{"formula": "methylated amorphous SiO2 with 2.8 × 10¹⁴ Si-CH3/cm² and 1.4 × 10¹⁴ OH/cm² (SiOCH model)", "case": "tricarbonyl(trimethylenemethane)ruthenium adsorbed on a full inhibitor layer of tris(dimethylamino)(methyl)silane (bound by SiMe(NMe2)3 + H* → SiC5H15N2* + C2H7N; 0.7 per nm²), 1.45 nm² supercell, gas pressure 10 Pa", "xc": "transition-state theory on HSE06-D3(BJ)//r²SCAN+rVV10", "remark": "not checked against measurements; one patch of a glass that a learned potential made; the slab may have a lower form; with estimated vibrations", "log10(equilibrium coverage) of the molecularly adsorbed species at 250 °C, as a fraction of sites and with reactions neglected": -8.4}
{"formula": "bare Ru(0001) surface", "case": "NH3 adsorbed on a full inhibitor layer of acetylacetone (enol) (bound by Hacac → C5H7O2* + ½ H2; 2.5 per nm²), 1.57 nm² supercell, gas pressure 10 Pa", "xc": "transition-state theory on r²SCAN+rVV10", "remark": "this method missed its lab check on layers' densities and losses", "log10(equilibrium coverage) of the molecularly adsorbed species at 250 °C, as a fraction of sites and with reactions neglected": -5.7}
{"formula": "TiN(111) capped by 1 ML O in the next-layer N positions, with one in three O bearing H", "case": "dicarbonyl(methylcyclopentadienyl)(nitrosyl)molybdenum adsorbed, 0.93 nm² supercell, gas pressure 10 Pa", "xc": "transition-state theory on optB88-vdW//r²SCAN+rVV10", "remark": "not checked against measurements", "log10(equilibrium coverage) of the molecularly adsorbed species at 250 °C, as a fraction of sites and with reactions neglected": -5.1}
{"formula": "bare W(110) surface", "case": "bis(tert-butylimido)bis(dimethylamido)molybdenum adsorbed on a full inhibitor layer of aniline (bound by aniline → C6H6N* + ½ H2; 2.0 per nm²), less one molecule per cell,, 1.48 nm² supercell, gas pressure 10 Pa", "xc": "transition-state theory on optB88-vdW//r²SCAN+rVV10", "remark": "not checked against measurements; with estimated vibrations", "log10(equilibrium coverage) of the molecularly adsorbed species at 250 °C, as a fraction of sites and with reactions neglected": 0.0}
{"formula": "amorphous Si3N4, surface groups: 4.3 NH2/nm² + 4.3 NH/nm²", "case": "(cyclopentadienyl)tris(dimethylamido)hafnium adsorbed on a full inhibitor layer of benzotriazole (bound by benzotriazole + NH2* → C6H4N3* + NH3; 3.4 per nm²), less one molecule per cell,, 1.16 nm² supercell, gas pressure 10 Pa", "xc": "transition-state theory on optB88-vdW//r²SCAN+rVV10", "remark": "not checked against measurements; one patch of a glass that a learned potential made; the slab has a lower form; with estimated vibrations", "log10(equilibrium coverage) of the molecularly adsorbed species at 250 °C, as a fraction of sites and with reactions neglected": -4.2}
{"formula": "bare Cu(111) surface", "case": "dichlorobis(cyclopentadienyl)hafnium adsorbed on a full inhibitor layer of aniline (bound by aniline → C6H6N* + ½ H2; 5.4 per nm²), less one molecule per cell,, 1.48 nm² supercell, gas pressure 10 Pa", "xc": "transition-state theory on optB88-vdW//r²SCAN+rVV10", "remark": "not checked against measurements; with estimated vibrations", "log10(equilibrium coverage) of the molecularly adsorbed species at 250 °C, as a fraction of sites and with reactions neglected": -6.6}